Calculated properties

When LuOs3B2 [P6/mmm] is calculated with PBEsol, the calculated band gap is 0.00 eV. Experimentally, LuOs3B2 (P6/mmm) has a band gap of 0 eV (CaCu5 type, a metal, no gap). We ran r2SCAN on Li3Rh2Ga [Fddd, no. 70] and found that its formation energy is -0.36 eV/atom.